Task: estimate the optB88-vdW//rev-vdW-DF2 result for surface decomposition of SiH<sub>2</sub>I<sub>2</sub>* to SiHI<sub>2</sub>* + H* on the Si termination of CoSi<sub>2</sub>(111) (remark: the same calculation in rev-vdW-DF2 missed its lab check; the saddle is mainly another motion than the bond's breaking).
Answer: barrier height from the adsorbed reactant to the transition state 0.37 eV and transition-state energy relative to the gas-phase reactant -0.26 eV